InGaAl2P4 [Cm], (001) plane strained biaxially by -4.5%, remaining dimensions unchanged by GFN1-xTB (tight binding) => E_strain 53.20 meV atom⁻¹, average in-plane stress (tensile positive) -9.211 GPa
NbPtGa [F-43m], +2% strain along [001], no Poisson relaxation by r²SCAN => E_strain 5.139 meV atom⁻¹, uniaxial stress σ (positive in tension) 4.741 GPa
ScAl3N4 [P3m1], biaxial ε_∥ = +0.5%, (0001) plane by DFT-LDA => E_strain 0.566 meV atom⁻¹, average in-plane stress (tensile positive) 1.714 GPa
Si2CN4 [Aea2], (001) plane strained biaxially by +1%, remaining dimensions unchanged by r²SCAN => E_strain 3.734 meV atom⁻¹, average in-plane stress (tensile positive) 4.530 GPa
Zr3S2Se4 [P-3m1], biaxial ε_∥ = -1%, (0001) plane by SCAN+rVV10 => E_strain 2.486 meV atom⁻¹, average in-plane stress (tensile positive) -1.552 GPa
Bi2OS2 [P4/nmm], strained +4.5% in shear between [001] and [100] by rVV10 => E_strain 1.910 meV atom⁻¹, σ_shear 0.599 GPa
SnSi3 [Cm], biaxial ε_∥ = +3%, (001) plane by SevenNet-0 (machine-learned potential) => E_strain 13.79 meV atom⁻¹, average in-plane stress (tensile positive) 3.022 GPa
VCoSi [F-43m], biaxial ε_∥ = +1.6%, (001) plane by PET-OMat-S (machine-learned potential) => E_strain 6.912 meV atom⁻¹, average in-plane stress (tensile positive) 5.175 GPa